DFT-r2SCAN predicts that a Ga atom (bonded to 4 O; 3.80 Å from the defect) at an O vacancy (charge +2; the missing O was bonded to 1 In, 2 Ga and 1 Zn; nearest metals Ga at 2.1 Å, Ga at 2.2 Å, In at 2.5 Å, Zn at 2.8 Å and Ga at 3.7 Å) in low-density amorphous InGaZnO4 (5.53 g/cm³) (remark: not checked against measurements; a learned potential made the glass; without the cell's charged background, about 0.2 eV higher per unit of positive charge; with the core hole its sign may differ) has an initial-state Ga 1s binding-energy shift (relative to its element's mean in the defect-free film) of -0.06 eV and an initial-state Ga 1s binding-energy shift (relative to the same atom without the defect) of 0.19 eV.